YNi5B2 in Immm, orthorhombic; r²SCAN; lattice constant a: 3.449 Å; cell parameter along the b axis: 6.103 Å; lattice parameter c: 8.371 Å
PdSnSe3 in C2/m, monoclinic, neutral vacancy on the Sn sublattice (V(Sn)), cell size N_atoms = 30; TASK (remark: doubtful); net μ_spin per cell: 2 Bohr magnetons
Pd(111) surface, film 17.9 angstroms in thickness; r2SCAN+rVV10; N(E) within ~0.2 eV of EF: 2.175 states/eV per atom
BaZnAl3 in I4mm, tetragonal, neutral vacancy on the Zn sublattice (V(Zn)), cell size N_atoms = 45; HSE; N(E) within ~0.4 eV of EF: 0.308 states/eV per atom
V3Se4 in C2/m, monoclinic; r²SCAN; formation energy per atom: -0.92 eV per atom
TiNb2Mo4Al in R-3m, (10-10) surface, 3.9 Å film; GGA-PBEsol; surface energy γ: 2.62 J m⁻²
YbP in Fm-3m, cubic, neutral vacancy on the Yb sublattice (V(Yb)), cell size N_atoms = 32; r²SCAN; mean outward relaxation of the nearest neighbours around the defect: 0.086 Å; maximum host-atom displacement: 0.086 Å
U2SbAsSe2 in P21/m; GGA-PBEsol; minimum distance between any two atoms: 2.727 Å
Ti6CoS2(10-10) surface in P-62m, hexagonal, film 17.3 angstroms in thickness; vdW-DF-cx (remark: doubtful: it includes the strain energy of another functional's geometry); surface energy γ: 1.89 J m⁻²
rocksalt InSe, Sc incorporated on the In sublattice (Sc(In)), 1-in-16 replacement; SG4; N(E) within ~0.4 eV of EF: 0.419 states/eV per atom
YbAl2Ge2 in P-3m1, (0001) surface, 6.7 Å film; HSE (remark: doubtful); calculated bandgap energy: 0.59 eV
CrAuSe4 in P2/m, monoclinic, Ta incorporated on the Cr sublattice (Ta(Cr)), 1-in-4 replacement; SOGGA11-X; calculated E_LUMO − E_HOMO: 0.000 eV; net μ_spin per cell: 3 Bohr magnetons; maximum local spin moment: 3.169 Bohr magnetons
AgNCO in P2_1/m, monoclinic; HSE06+D3(BJ); median energy of optical transitions: 6.679 eV
BaPdAg in P-6m2, hexagonal, Pt incorporated on the Ag sublattice (Pt(Ag)), 1-in-12 replacement; r2SCAN+D3(BJ); N(E) within ~0.4 eV of EF: 0.339 states/eV per atom
LiSnS2(11-20) surface in R-3m, rhombohedral, film 9.4 angstroms in thickness; rVV10 (remark: doubtful: it includes the strain energy of another functional's geometry); surface energy γ: 0.39 J m⁻²
TiCoNiZn(110) surface in F-43m, cubic, film 10.2 angstroms in thickness; HISS (remark: doubtful: it includes the strain energy of another functional's geometry); surface energy γ: 2.10 J m⁻²
SnGe2 in I41/amd, (001) surface, 9.0 Å film, hydrogen-capped; DFT-LDA; electron affinity: 3.71 eV
V12MnAl3 in Pmmm, neutral V vacancy (site 1 of 5), 32-atom cell, from the pure elements; GGA-PBEsol; formation energy E_f: 3.26 eV
Ga5P4As(100) surface in I-4m2, tetragonal, film 7.8 angstroms in thickness; r²SCAN; calculated smallest direct gap: 1.871 eV [experiment: GaP0.8As0.2 (alloy, F-43m): smallest direct gap = 2.44 eV (polycrystal, 1e+17 carriers per cm³, 300 K, electroreflectance)]
TaRh3, (111)-oriented film, ca. 11 Å thick, outermost rhodium exchanged for cobalt; GGA-PBEsol; ⟨dNN⟩: 2.577 Å; out-of-plane distance between the outermost atoms: 8.585 Å; distance from a substituted site to the nearest host atom in the film: 2.527 Å
NaMnBi in P4/nmm, tetragonal, Sn incorporated on the Bi sublattice (Sn(Bi)), 1-in-8 replacement; HSE; calculated maximum bandgap in the neighbourhood of the Fermi energy: 0.708 eV; calculated E_LUMO − E_HOMO: 0.000 eV
HfZr3CN3(110) surface in P4mm, tetragonal, film 11.4 angstroms in thickness; HISS (remark: doubtful); N(E) within ~0.2 eV of EF: 0.282 states/eV per atom
Sc2CuSe in P2_1/m, monoclinic, S incorporated on the Se sublattice (S(Se)), 1-in-8 replacement; HSE; N(E) within ~0.4 eV of EF: 0.450 states/eV per atom
Ta3Nb2W5(110) surface in P2/m, monoclinic, film 7.1 angstroms in thickness; HSE (remark: doubtful: it includes the strain energy of another functional's geometry); surface energy γ: 3.50 J m⁻²